DFT results

* AlGa2NP2 in #8, In atom occupying a Ga lattice site (In_Ga) (site 1 of 4), sublattice concentration 1/12: OFR2 (remark: doubtful: it includes the strain energy of another functional's geometry) substitution energy 0.22 eV
* SnTiMg2Cu4S2Te6 in #8: GGA-PBEsol heat of formation -0.41 eV/atom
* Zr2HfMn2S8 in #12: HSE06 (remark: doubtful: two programs disagree under PBEsol) cell length a 12.12 Å
* IrCo4Ag3 in P3m1: HSE06 net magnetization 1.07 Bohr magnetons per atom
* Al5Cr3V in #44: r²SCAN (remark: doubtful) average volume per atom 14.8 Å3/atom
* InGa2As2Sb in Cm, (010) surface, 4.2 Å film: HSE06 E_vac − E_CBM 3.46 eV
* Pt9Pd3Sc2Mg2 in #139: LDA computed VBM–CBM gap 0.00 eV
* chalcopyrite CGSe, Cr atom occupying a Cu lattice site (Cr_Cu), sublattice concentration 1/8: r²SCAN cell length a 5.641 Å, c lattice constant 11.13 Å, mean dopant-site bond length (CN = 4) 2.528 Å, volume change per atom 1.492 %
* Bi2CuPd9 in #123, Ni atom occupying a Pd lattice site (Ni_Pd) (site 4 of 4), sublattice concentration 1/18: HSE06 N(E) within ~0.4 eV of EF 0.342 states/eV per atom, spin polarisation near the Fermi level -2.35 %, total spin moment per cell 1.081 μ_B, largest local spin magnetic moment μ_spin 0.968 μ_B
* BeSnSb2 in I-42d: r²SCAN computed smallest direct gap 0.506 eV
* kesterite copper zinc tin selenide, Bi atom occupying a Sn lattice site (Bi_Sn), sublattice concentration 1/4: OFR2 (remark: doubtful: it includes the strain energy of another functional's geometry) substitution energy 0.91 eV
* Al3GaIn2Sb6 in #115, neutral Sb on the In site (Sb_In), periodic cell with 24 atoms: r²SCAN mean outward relaxation of the nearest neighbours around the defect 0.145 Å, maximum host-atom displacement 0.151 Å
* ordered Hf0.75Zr0.25S2 in #166, 2D slab, thickness 1 layer: HSE06+D3 E_vac − E_CBM 4.98 eV
* RhSrAs in #194, (11-20)-oriented surface, 8.3 Å slab: LDA N(E) within ~0.2 eV of EF 0.666 states/eV per atom
* Fe2Co3Ni3 in P-1, Pt substituting for Fe, 1 in 8: optPBE-vdW N(E) within ~0.4 eV of EF 1.201 states/eV per atom, spin polarisation near the Fermi level -48.31 %, total spin moment per cell 43.93 μ_B, largest local spin magnetic moment μ_spin 2.378 μ_B
* HgPF6Br in #1, 2D slab, thickness 1 layer: rVV10 heat of formation -2.03 eV/atom